Simulation summary

When ScYO₃ (P3m1, trigonal) (at 10 GPa) is calculated with DFT-r2SCAN (remark: doubtful), the calculated smallest direct gap is 4.784 eV. In experiments on unstrained SrTiO3 (cubic perovskite, Pm-3m), the smallest direct gap is 3.75 eV (Γ-Γ). We ran GW (G₀W₀@PBE) on cubic perovskite STO (-1% uniaxial strain along [110]) and found that its calculated smallest direct gap is 3.632 eV. When KPO3 (R3m) (at 2 GPa) is calculated with PBE0@PBE, the calculated smallest direct gap is 6.052 eV. We ran DFT-HSE06 on PbHgSSe (R3m, rhombohedral) and found that its calculated smallest direct gap is 1.357 eV.